| Formula | Case | Theory | Remark | Initial-state O 1s binding-energy shift (relative to its element's mean in the defect-free film) [eV] | Initial-state O 1s binding-energy shift (relative to the same atom without the defect) [eV] |
|---|---|---|---|---|---|
| amorphous InGaZnO₄ cooled from the melt at 270 K/ps | O atom (bonded to 2 Ga and 1 Zn; 3.44 Å from the defect) at an O vacancy holding two H (charge +2; as one H on metal and a hydroxyl; the missing O was bonded to 2 In, 1 Ga and 1 Zn; nearest metals Ga at 1.7 Å, Zn at 2.2 Å, In at 2.3 Å, In at 2.3 Å and In at 3.7 Å) | DFT-r2SCAN | not checked against measurements; a learned potential made the glass; without the cell's charged background, about 0.2 eV higher per unit of positive charge; with the core hole its sign may differ | 0.55 | 0.27 |
| non-crystalline In–Ga–Zn oxide with [In]:[Ga]:[Zn] = 1:3:2 | O atom (bonded to 1 In and 2 Zn; to 1 In and 3 Zn without the defect; 3.45 Å from the defect) at an O vacancy holding one H (charge -1; as H on metal; the missing O was bonded to 2 Ga and 1 Zn; nearest metals Zn at 1.2 Å, Ga at 1.8 Å, Ga at 2.2 Å, Zn at 3.1 Å and Zn at 3.6 Å) | DFT-r2SCAN | not checked against measurements; a learned potential made the glass; metals trap two of the electrons, and in HSE06 such forms are almost never as stable as charge +1; includes a lasting rearrangement of the glass; without the cell's charged background, about 0.2 eV higher per unit of positive charge; with the core hole its sign may differ | -0.47 | -0.39 |